At the optB88-vdW//rev-vdW-DF2 level, the reaction Al(CH3)2Cl* → Al(CH3)Cl* + CH3* on Al-terminated γ-TiAl(110) precovered with 7.3 Br per nm² (1.37 nm² surface supercell) (remark: the same calculation in rev-vdW-DF2 missed its lab check on clean surfaces' barriers; the surface itself rearranges; the layer has a lower arrangement that the search missed; the barrier may be too high, as the path starts above the reactants' lowest state; may include a further rebuilding of the surface) shows an activation energy from the adsorbed reactant of 0.98 eV.